DFT results

Crystal & Space group & Case & Method & Remark & Result \\
\hline
Pt2Ti13N12 & P-3m1 & (01-19) surface & DFT (r2SCAN) & - & electron work function 3.07 eV \\
InCo$_2$Th$_2$ & Cmmm & - & DFT (r2SCAN) & - & E$_f$ -0.29 eV atom⁻¹ \\
orthorhombic silicon diphosphide(001) & Pnma & - & DFT (r2SCAN) & - & IP 5.92 eV \\
FeW7Se16 & P-6m2 & - & DFT (r2SCAN) & the magnetic order is undecided & max. atomic moment 2.69 μB; J$_s$ 0.04 T; magnitude of the spin polarisation P at the Fermi energy 100 %; energy of the lowest non-ferromagnetic order relative to the ferromagnetic state 0.0 meV per magnetic atom \\
ZrSiAs(001) & P4/nmm & slab: large & DFT (r2SCAN) & - & hydrogen adsorption energy calculated with the r²SCAN functional -0.41 eV \\
ReMo$_5$AsTe$_7$ & P$\bar{1}$ & - & DFT (r2SCAN) & - & shear modulus 19 GPa; E-modulus 48 GPa \\
Ta3Fe4AlSb2 & Imm2 & - & DFT (r2SCAN) & - & bulk modulus B 198 GPa \\
Pd$_6$Ge$_2$Te & Pnma & - & hybrid DFT (HSE06) & - & calculated VBM–CBM gap 0.00 eV \\
Li$_3$GeS & R$\bar{3}$m & - & hybrid DFT (HSE06) & - & calculated smallest valence-to-conduction band separation at the same k-point 1.50 eV; calculated band gap including spin-orbit coupling 1.22 eV \\
NiAl2SiO6 & R3 & - & r2SCAN+U & - & bulk modulus B 252 GPa \\
chalcopyrite BeSiAs$_2$ & - & - & B3LYP & - & cell volume per atom 19.5 Å3/atom \\
Al$_2$Sc$_4$N$_3$(01$\bar{1}$5) & P$\bar{3}$m1 & - & DFT (r2SCAN) & - & electron work function 3.08 eV \\
Pb$_4$Au$_2$Ca$_5$(401) & Pbam & - & DFT (r2SCAN) & - & surface energy per unit area 0.66 J/m² \\
Zr$_6$Li$_3$O$_2$ & P$\bar{3}$m1 & - & DFT (r2SCAN) & - & cell volume per atom 18.8 Å3/atom \\
CdMgS$_2$(10$\bar{1}$0) & R32 & - & DFT (r2SCAN) & - & surface energy per unit area 0.36 J/m² \\
LaNaSe$_2$ & C2/m & - & r2SCAN+rVV10 & - & E$_f$ -1.98 eV atom⁻¹ \\
Ti3Os2Ir2Si & Pn-3m & - & DFT (r2SCAN) & - & max. atomic moment 0.22 μB; J$_s$ 0.11 T; magnitude of the spin polarisation P at the Fermi energy 29 % \\
Na$_3$Ge$_5$TaO$_{14}$(21$\bar{3}$1) & P321 & - & DFT (r2SCAN) & perhaps lowered by a distortion & surface energy per unit area 1.13 J/m² \\
IrGeAs & Pmn21 & - & DFT (r2SCAN) & - & bulk modulus B 167 GPa \\
Al$_3$GaO$_6$ & Imm2 & - & hybrid DFT (HSE06) & - & E$_f$ -2.79 eV atom⁻¹ \\
BaPbTe2 & R-3m & - & hybrid DFT (HSE06) & - & calculated VBM–CBM gap 2.23 eV \\
K7AsS2 & I4/mmm & - & HSE06+D3 & - & calculated smallest valence-to-conduction band separation at the same k-point 1.27 eV; calculated band gap including spin-orbit coupling 1.20 eV; ρ$_{calc}$ 2.22 g/cm³; decomposition energy (negative if stable) 13 meV/atom \\
orthorhombic beryllium silicon nitride & Pna2$_1$ & - & r2SCANh & - & net magnetization 0.00 μB per atom \\
CdPbS$_2$ & R$\bar{3}$m & - & hybrid DFT (HSE06) & - & calculated smallest valence-to-conduction band separation at the same k-point 1.77 eV; calculated band gap including spin-orbit coupling 1.35 eV \\
Ta$_8$CuY$_4$LiCs$_2$O$_{28}$ & P2 & - & hybrid DFT (HSE06) & - & net magnetization 0.00 μB per atom \\
Mo$_3$NaSe$_3$ & P6$_3$/m & - & DD-r2SCANH with spin-orbit coupling & - & DD-r2SCANH minimum direct gap minus fundamental gap 0.06 eV \\
Mg$_4$Te$_3$Se & P$\bar{4}$m2 & - & G₀W₀@r2SCAN, before the exciton & - & calculated G₀W₀ quasiparticle gap (excitonic effects neglected) 3.94 eV \\
Rb2CdZnH2Te2 & P21/m & - & an optimally tuned hybrid with spin-orbit coupling & - & calculated VBM–CBM gap 3.45 eV \\
Nb$_{21}$Sc$_6$C$_{26}$ & Fm$\bar{3}$m & - & DFT (LDA) & - & shear modulus 203 GPa; E-modulus 494 GPa \\
Ir$_3$Y$_5$ & P6$_3$/mcm & - & DFT (r2SCAN) & - & ρ$_{calc}$ 9.07 g/cm³; decomposition energy (negative if stable) 49 meV/atom; atomization energy per atom 6.03 eV atom⁻¹; density of states at the Fermi level 0.59 per eV per atom \\
Ac$_2$NTe & P4/nmm & - & DFT (r2SCAN) & - & cell volume per atom 29.6 Å3/atom \\
SnNiK$_2$Se$_4$(100) & I4/mcm & no spin & DFT (r2SCAN) & - & surface energy per unit area 0.23 J/m² \\